crystal & functional & r(Ga-O), leaving ligand, reactant geometry [Å] & total Wiberg-Mayer bond order to the dissociating ligand & relaxed stretching force constant of the bond being broken [N/m] & net charge on the dissociating ligand in the undissociated reactant from Bader analysis [e] & electronic dissociation energy to frozen fragments [kJ mol⁻¹] \\
\hline
gas-phase reaction GaMe(OMe)2 → GaMe(OMe) + OMe & PBE0-D3(BJ) & 1.781 & 0.81 & 356 & -0.66 & 381 \\